Simulation summary

At the r2SCAN meta-GGA level, YPt₂Sn₂ (No. 129) shows an average Bader volume of Y of 17.3 Å^3, an average Bader volume of Pt of 25.9 Å^3 and an average Bader volume of Sn of 19.8 Å^3.

According to r2SCAN meta-GGA, Sc₃Ru₂Ga₄ (No. 12) has a bare conduction-electron plasma energy Ep of 2.66 eV, a lowest principal unscreened plasma frequency of 2.01 eV, a lowest plasmon energy of 16.50 eV, a percentage of solar radiation absorbed by an opaque slab of 46 %, a light transmittance τv of a 10 nm layer of 22 % and a spectral extent of optical hyperbolicity of 0.00 eV.

At the HSE06 hybrid DFT level, KNaHg2Br6 (R-3) shows a calculated minimum direct band gap of 3.56 eV, a calculated band gap including spin-orbit coupling of 3.45 eV and a calculated lowest direct energy gap with spin–orbit effects of 3.45 eV.

According to r2SCAN meta-GGA, La₅Pt₂Sb (No. 140) has a volume per atom of 29.9 Å^3/atom.

At the r2SCAN meta-GGA level, MnRuPtZn (No. 216) shows an electron occupation of the 3d subshell per manganese atom of 5.5, a barycentre of the filled part of the Mn 3d band referenced to the Fermi energy of -2.86 eV, an electron occupation of the 4d subshell per ruthenium atom of 7.7, a barycentre of the filled part of the Ru 4d band referenced to the Fermi energy of -2.14 eV, an electron occupation of the 5d subshell per platinum atom of 9.1 and a barycentre of the filled part of the Pt 5d band referenced to the Fermi energy of -3.80 eV.

According to r2SCAN+rVV10 shifted to the HSE06 gap, Tl₂AgGdI₆ (No. 147) has a refractive index n (λ → ∞) of 2.16, an ε∞ of 4.67, a real part of the complex refractive index at 589 nm of 2.25, a long-wavelength refractive-index anisotropy of 0.041, a birefringence value (Δn) at λ = 589 nm of 0.053 and an Abbe number (νd) of 17.

At the r2SCAN meta-GGA level, Mn₃GeN (No. 63) shows a Mn 3d partial density of states at the Fermi level per eV per Mn atom of 0.42, a Ge 4s partial density of states at the Fermi level per eV per Ge atom of 0.020, a Ge 4p partial density of states at the Fermi level per eV per Ge atom of 0.21 and a N 2p partial density of states at the Fermi level per eV per N atom of 0.081.

At the r2SCAN meta-GGA level, strontium hexafluorotitanate (SrTiF₆) (No. 166) shows a calculated band-gap energy of 4.91 eV.